Cu2GeS2Se (Imm2)
functional: rev-vdW-DF2
remark: doubtful: it includes the strain energy of another functional's geometry
formation energy: -0.36 eV atom⁻¹